Calculated properties

Q: What does MACE-MPA-0 (machine-learned potential) give for Ag3MnSe4(100) (I-42m) (5.8 Å film)?
A: The γ_surf is 0.23 J m-2.

Q: What does mBEEF give for Ru3Ti2Sc (P4/mmm)?
A: The near-Fermi-level density of states (DOS, window half-width ≈ 0.2 eV) is 0.330 states/eV per atom.

Task: estimate the MACE-MPA-0 (machine-learned potential) result for ZnCuNiRh (F-43m).
Answer: average volume per atom 12.8 Å³/atom

Task: estimate the r²SCAN result for a neutral Mn vacancy in Na2MnSnO4 (P2/m) (32-atom cell).
Answer: near-Fermi-level density of states (DOS, window half-width ≈ 0.4 eV) 0.041 states/eV per atom, spin polarization near E_F 95.41 %, total magnetization of the cell 13 μB and max. atomic spin moment m_s 4.322 μB

Task: estimate the r²SCAN result for P incorporated on the Si sublattice (PSi) (site 7 of 7) in SiC (Cm) (14.3% P).
Answer: near-Fermi-level density of states (DOS, window half-width ≈ 0.4 eV) 0.074 states/eV per atom

Task: estimate the r2SCAN0 result for Ag incorporated on the Ni sublattice (AgNi) in NiBaO3 (P63mc) (1 in 6) (remark: doubtful).
Answer: total magnetization of the cell 1 μB and max. atomic spin moment m_s 0.416 μB

Task: estimate the vdW-DF2 result for a neutral Pd-on-Mg antisite (PdMg) (site 1 of 3) in Pd3Mg2Sb (P-3m1) (36-atom cell, from the pure elements) (remark: doubtful: it includes the strain energy of another functional's geometry).
Answer: defect formation energy 0.88 eV

Q: What does HSE06 give for Al7Ta6(10-11) (R-3m) (8.7 Å film)?
A: The work function φ is 3.98 eV.

Q: What does r²SCAN give for Ag substituting for Cu (site 1 of 3) in CoCu6 (R-3m) (4.17% Ag)?
A: The near-Fermi-level density of states (DOS, window half-width ≈ 0.4 eV) is 0.389 states/eV per atom, the spin polarization near E_F is -29.15 %, the total magnetization of the cell is 7.259 μB and the max. atomic spin moment m_s is 1.890 μB.

Q: What does r²SCAN give for Co5USi3 (P4/mmm)?
A: The near-Fermi-level density of states (DOS, window half-width ≈ 0.4 eV) is 0.727 states/eV per atom, the spin polarization near E_F is 40.32 % and the max. atomic spin moment m_s is 1.889 μB.

Task: estimate the r2SCAN+rVV10 result for Bi substituting for Se (3-fold site) in Ga2Se3 (I41md) (1 in 24).
Answer: substitution energy 2.31 eV

Q: What does HSE06 give for O incorporated on the P sublattice (OP) in AlGa3P2As2 (Cmm2) (1 in 8)?
A: The calculated maximum bandgap in the neighbourhood of the Fermi energy is 0.494 eV, the calculated E_LUMO − E_HOMO is 0.313 eV, the total magnetization of the cell is 1 μB and the max. atomic spin moment m_s is 0.183 μB.

Q: What does vdW-DF-cx give for NbRbFr2Te4 (I-42m) (remark: doubtful: it includes the strain energy of another functional's geometry)?
A: The heat of formation is -0.73 eV atom⁻¹.

Q: What does vdW-DF-cx give for a neutral vacant Te site (VTe) (next to 1 Hf and 2 Ta) in TaHfSe2Te2 (P-1) (24-atom cell)?
A: The near-Fermi-level density of states (DOS, window half-width ≈ 0.4 eV) is 0.454 states/eV per atom.

Q: What does MACE-MPA-0 (machine-learned potential) give for Sb incorporated on the Sn sublattice (SbSn) in Sn2La2Sr (P4/mbm) (1 in 12)?
A: The substitution energy is -0.74 eV.

Task: estimate the PBEsol result for Cu4CaP2 (P42/mnm).
Answer: heat of formation -0.50 eV atom⁻¹